| formula | space group | system | functional | remark | result |
|---|---|---|---|---|---|
| low-density a-InGaZnO4 model with ρ = 5.53 g·cm⁻³ | - | O atom (neighbours Ga at 1.81 Å (which has 4 O), Ga at 1.90 Å (4 O), In at 2.14 Å (6 O)), pristine, quenched model 1, 1 eV broadening, energies calibrated against the measured ZnO peak | r2SCAN with a full core hole | such values missed their lab check; a learned potential made the glass | O K-edge absorption onset at a cross section of 0.25 Mb 532.30 eV; absorption-weighted mean photon energy ⟨E⟩ at the O K edge from 528 to 548 eV 538.73 eV; photon energy of the 1st of 4 absorption maxima at the oxygen K edge 534.3 eV; position of the 2nd of 4 oxygen K-edge absorption peaks 538.1 eV; O K-edge absorption peak energy (3rd of 4 peaks) 540.7 eV; energy position of peak 4 of 4 in the O K-edge X-ray absorption near-edge structure 546.6 eV |
| reaction Ta(CH3NCH2)* → Ta* + CH3NCH2* on N-terminated ε-TaN(10-11) | - | - | harmonic transition-state theory on RPBE//rev-vdW-DF2 | - | log10 k_fwd (s⁻¹) at 200 °C -4.2; log10 k_fwd (s⁻¹) at 300 °C -1.2; log10 k_fwd (s⁻¹) at 400 °C 0.9; log₁₀(k_−1/s⁻¹), reverse step, per site with θ = 1 for each reacting adsorbate, T = 300 °C 5.6 |
| Au diffusion within the Σ5 symmetric tilt grain boundary with (210) boundary plane and [001] tilt axis in fcc Cu | - | - | RPBE | the same calculation in r2SCAN missed its lab check | activation energy for diffusion along [001] (including any defect formation energy) 1.06 eV; activation energy for diffusion along [1-20] (including any defect formation energy) 1.06 eV; change in diffusion activation energy from bulk to boundary (direction of lowest activation energy) -0.51 eV; activation energy in the easiest direction minus the bulk value, plus the segregation energy -0.97 eV |
| monoclinic hafnium oxide | No. 14 | Al_Hf–H_i center, defect charge of 0 | DFT (r2SCAN) | such values missed their lab check | O 1s binding energy shift relative to defect-free bulk in the initial-state approximation (single atom 2.9 Å from the defect centre) -0.02 eV; O 1s binding energy shift relative to defect-free bulk in the initial-state approximation (single atom 3.1 Å from the defect centre) 0.04 eV; initial-state O 1s BE shift vs. pristine bulk (one atom at 3.2 Å from the defect center, lower-valued of 2 distinct environments there) 0.00 eV; O 1s BE shift vs. defect-free bulk in the initial-state approximation (single atom 3.2 Å from the defect centre, higher-valued of 2 environments at this distance) 0.08 eV; O 1s binding energy shift relative to defect-free bulk in the initial-state approximation (single atom 3.5 Å from the defect centre) 0.09 eV; O 1s binding energy shift relative to defect-free bulk in the initial-state approximation (single atom 5.8 Å from the defect centre) -0.18 eV |
| methylated amorphous SiO2 with 2.8 Si-CH3/nm² and 1.4 OH/nm² (model of SiOCH) | - | reaction Ru(tmm)(CO)3 → Ru(tmm)(CO)2* + CO (Ru(tmm)(CO)3 = tricarbonyl(trimethylenemethane)ruthenium) at a full inhibitor layer of (dimethylamino)trimethylsilane (bound by SiMe3(NMe2) + H* → SiC3H9* + C2H7N; 0.7 per nm²), cell footprint 1.45 nm² | rev-vdW-DF2//r2SCAN+rVV10 | not checked against measurements; one patch of a glass that a learned potential made; the slab may have a lower form | apparent barrier (transition state vs. separated reactants) 1.43 eV; activation barrier from the adsorbed state 1.91 eV; inhibitor-induced shift in transition-state energy (inhibited minus uninhibited surface, each at its best site) 0.22 eV; ΔE_rxn (separated reactants → adsorbed products) 1.25 eV; ΔE, separated reactants → separated products 1.45 eV |
| 4H-silicon carbide | - | Pd_i | r2SCAN with HSE06 band edges | a lower state may be missing | zero-phonon line energy E_ZPL for capture of an electron by the defect with charge +1 2.03 eV; relaxation energy E_rel (electron capture, initial charge +1) 0.42 eV; mean phonon energy ħω for electron capture at q = +1 69 meV; lower-bound estimate of the Huang–Rhys parameter S for electron trapping in charge state +1 6.1; classical barrier for nonradiative electron capture in the +1 charge state 1.53 eV; luminescence band width at 300 K for capture of an electron by the defect with charge +1 0.43 eV |
| pair of neutral H and O atoms in vacuum | - | for the lowest state found, signed by the polarity of the oxygen end | scalar-relativistic r2SCAN | - | electric dipole moment μ(r = 0.6 Å) -1.42 D; electric dipole moment μ(r = 0.7 Å) -1.48 D; electric dipole moment μ(r = 0.8 Å) -1.54 D |
| Ru(PF2)2(PF3)2 on Ru(0001) | - | - | rev-vdW-DF2 | this method missed its lab check | formation energy taking Ru(s), HF(g), PH3(g) and H2(g) as the reference states -10.61 eV |
| bare molybdenum(110) | - | reaction MoO2Br2 → MoO2Br* + Br* at a full inhibitor layer of (dimethylamino)trimethylsilane (bound by SiMe3(NMe2) → SiC5H14N* + ½ H2; 2.0 per nm²), cell footprint 1.54 nm² | rev-vdW-DF2//r2SCAN+rVV10 | not checked against measurements; other bonds change too; the inhibitors move aside, over an unknown barrier | ΔE_rxn (separated reactants → adsorbed products) -4.47 eV |
| 0.25 ML O(fcc)/Ir(111)-(2×2) | - | Hf atom (bonded to 4 N, and to O and Ir of the surface) of intact adsorbed Hf(NMe2)4, surface coverage 0.98 nm⁻² | r2SCAN ΔSCF on r2SCAN+rVV10 geometries | its lab check passed, but had no case like this; its calibration, in a metal, may not carry over; less sure for a transition metal in a compound | Hf 4f7/2 binding energy (referenced to the Fermi level, calibrated to one measured line) 15.22 eV |
| Al-doped ferroelectric orthorhombic HfO2 (Pca2_1, 12.5% of cation sites) with charge-compensating vacancies on 3.12% of the O sites and the dopants successively filling adjacent cation planes perpendicular to the a axis | - | Hf28Al4O62 supercell, cell shape and volume relaxed to zero stress | DFT (r2SCAN) | not checked against measurements; the polar phase is strongly distorted | ⟨ε_∞⟩ 4.44 |
| amorphous indium gallium zinc oxide (In:Ga:Zn = 3:1:1 in atomic ratio) with interstitial oxygen | - | at a site where it rests at charge 0 as a peroxide ion, with O bonded to Ga at 1.89 Å, In at 2.23 Å, and O bonded to Zn at 2.03 Å, In at 2.24 Å, Fermi level at the conduction band minimum, against ½O2 | DFT (r2SCAN) | a learned potential made the glass; not checked against measurements, and a related check on crystals missed; a single hole may be bound too weakly; one site in one model | energy of formation for charge state -1 0.50 eV |
| excess Ca atom in non-crystalline AlN | - | q = +2, cell-to-cell mean | r2SCAN+rVV10 on r2SCAN geometries | not checked against measurements; a learned potential made the glass; a lower path may be missing | overall barrier to travel 10 Å from the most stable position 3.56 eV |
| bare tungsten(110) | - | reaction HfCl4 → HfCl3* + Cl* at a full inhibitor layer of benzaldehyde (bound by benzaldehyde → C7H5O* + ½ H2; 2.0 per nm²), less one molecule per cell,, 10 Pa gas pressure, 1.48 nm² cell | transition-state theory on r2SCAN+rVV10 | not checked against measurements; the product can fall back, so it assumes a further step that takes 1 s; with estimated vibrations | base-10 logarithm of the per-site net rate in s⁻¹ at 150 °C, assuming no competing reactions 0.6; base-10 logarithm of the per-site net rate in s⁻¹ at 250 °C, assuming no competing reactions 0.6; base-10 logarithm of the per-site net rate in s⁻¹ at 350 °C, assuming no competing reactions 0.6 |
| the gas-phase ion-pair formation e⁻ + GeHMeCl2 → GeMeCl2⁺ + H⁻ + e⁻ | - | - | B2GP-PLYP-D3(BJ)//ωB97X-D3(BJ) | not checked against measurements | 0 K thermochemical limit for the reaction 10.47 eV |
| thermal ALD of IrSi on Si-terminated IrSi(011) (axes b < a < c) from IrCp(CO)2, then Si2H6 | - | doses: 10 Pa for 2 s then 100 Pa for 10 s, with 5 s purges | a mean-field microkinetic model on optB88-vdW//rev-vdW-DF2 (worse than guessing on published processes) | this model missed its lab check; growth from the precursor alone may be false; the precursor already loosens a ligand as it lands; the model has no sink for the precursor's carbon, so any that stays limits growth; self-limited growth, off the film's composition, with solid SiC favoured | net Ir growth per cycle at 300 °C 3.4 atoms/nm²; net Si growth per cycle at 300 °C 5.7 atoms/nm² |
| Si vacancy near the interface of HfO2/SiO2 on Si0.75Ge0.25(001) strained to Si | - | 7.3 Å into the Si0.75Ge0.25 from interface 1, the upper (001) face of Si0.75Ge0.25 against SiO2, at a site bonded to 2 Ge + 2 Si, Fermi level at the VBM of Si0.75Ge0.25, against Si | HISS | one site in one model; a charge may be bound only by the small cell; an unsure charge correction; not checked against measurements | formation energy for a defect charge of -4 5.21 eV |
| reaction Rh(acac)(cod)(g) + 11/2 N2H4(g) → Rh(s) + 11 HCN(g) + 2 CO(g) + 15 H2(g) | - | acac: acetylacetonate, cod: 1,5-cyclooctadiene | r2SCAN+rVV10//rev-vdW-DF2 | this method missed its lab check, putting depositions too far uphill | reaction energy from total electronic energies 19.15 eV; reaction free energy at 200 °C with each gas at 1 bar 0.37 eV; reaction free energy at 300 °C with each gas at 1 bar -2.68 eV; reaction free energy at 400 °C with each gas at 1 bar -5.77 eV |
| gas-phase dissociation AsH2Et → AsHEt + H | - | - | ωB97M-V//ωB97X-D3(BJ) | not checked against measurements | bond dissociation energy D_0 3.09 eV |
| an isolated pair of neutral Te and Xe atoms | - | lowest electronic state found, classical scattering by the repulsive part of the potential, by centre-of-mass energy | scalar-relativistic CCSD(T) | not checked against measurements | elastic momentum-transfer cross section Q_m at 100 eV 6.35 Å²; elastic momentum-transfer cross section Q_m at 300 eV 3.94 Å² |
| the gas-phase dissociation Ni(CNMe) → Ni + CNMe | - | CNMe: methyl isocyanide | PBE0-D3(BJ)//ωB97X-D3(BJ) | not checked against measurements; the double hybrid and the other functionals disagree | bond dissociation energy D_0 1.32 eV |
| the gas-phase ion-pair formation e⁻ + RuCpEt → RuCp⁺ + C2H5⁻ + e⁻ | - | - | r2SCAN-D4//ωB97X-D3(BJ) | not checked against measurements | 0 K thermochemical limit for the reaction 9.25 eV |
| hexagonal cadmium sulfide | No. 186 | Na substituting for Cd at the I2 intrinsic stacking fault on (0001), defect charge of -1 | PBEsol on r2SCAN geometries | not checked against measurements | dopant segregation energy at the site closest to the fault plane, taken from the side of the polar fault with the lower dopant energy, negative values meaning segregation is favored 0.043 eV; dopant segregation energy at the most favorable site near the fault, taken from the side of the polar fault with the lower dopant energy, negative values meaning segregation is favored 0.011 eV |
| F on O's site in amorphous Ga-Zn oxide (Ga:Zn = 5:1) | - | at an O site originally bonded to Ga at 1.87 Å, Ga at 1.93 Å, Ga at 1.95 Å, Fermi level at the conduction band minimum, against ½F2 and ½O2 | DD-PBE0 | a learned potential made the glass; not checked against measurements; one site in one model | energy of formation for charge state -1 -0.41 eV |